unsupported 6-cation-layer Hf0.5Zr0.5O2 (001) slab cleaved from the monoclinic P21/c phase, layered Hf/Zr ordering, 2 adsorbed HCl per face, 27 Å² surface cell by r2SCAN+rVV10 (remark: not checked against measurements; sensitive to the arrangement of H) => mean cation–O bond length for 4-coordinate O on the higher-vacuum-level side 2.22 angstrom, Bader charge averaged over O atoms bound to 4 cations on the face of higher vacuum level -1.36 e, ⟨d(OH–cation)⟩ for OH shared by 2 cations (higher-vacuum-level surface) 2.07 angstrom, ⟨q_Bader⟩ for OH coordinated by 2 cations on the higher-E_vac surface -0.65 e
a free-standing (111) film of 5 cation layers cut from monoclinic (P21/c) ZrO2, with 3 HCl taken up on each face per 49 Å² cell by r2SCAN+rVV10 (remark: not checked against measurements) => average surface M–O_4c bond length 2.18 angstrom, mean QTAIM charge of surface O with 4 nearest-neighbour cations -1.34 e, average M–OH bond length for surface OH coordinated to 2 cations 2.20 angstrom, average Bader charge on surface OH groups coordinated to 2 metal atoms -0.70 e, ⟨d_M–H2O⟩ for 1-coordinate surface H2O 2.22 angstrom, average Bader charge on surface H2O species coordinated to 1 metal atom 0.02 e